At the r2SCAN level, Si diffusion along the Ir Σ5(001) twist GB (fcc) (remark: this method missed its lab check) shows a segregation energy from its most stable site in bulk Ir (negative if bound) of -0.76 eV. According to r2SCAN, C diffusion along the coincidence interface of Ir(111) with N-terminated WC-type TaN(0001) (matched at 16:13 surface cells, rotated by 13.9°, TaN strained by 2.7% and 2.7%) (remark: this method missed its lab check; an idealized interface) has a segregation energy from its most stable site in bulk Ir (negative if bound) of -2.02 eV.